Computed values

methylated amorphous SiO2 (a model of SiOCH), with 2.8 Si-CH3 and 1.4 OH per nm², reaction O-H* + Ru(EtCp)2 → O-Ru(EtCp)* + EtCpH (Ru(EtCp)2 = bis(ethylcyclopentadienyl)ruthenium) at a full inhibitor layer of tris(dimethylamino)(methyl)silane (bound by SiMe(NMe2)3 + H* → SiC5H15N2* + C2H7N; 0.7 per nm²), 1.45 nm² cell, gas at 10 Pa | transition-state theory on optB88-vdW//r2SCAN+rVV10 (remark: not checked against measurements; one patch of a glass that a learned potential made; the slab may have a lower form; with estimated vibrations) | log10 of the net turnover frequency in s⁻¹ at 150 °C, neglecting competing reactions -20.6 | log10 of the net turnover frequency in s⁻¹ at 250 °C, neglecting competing reactions -15.8 | log10 of the net turnover frequency in s⁻¹ at 350 °C, neglecting competing reactions -12.6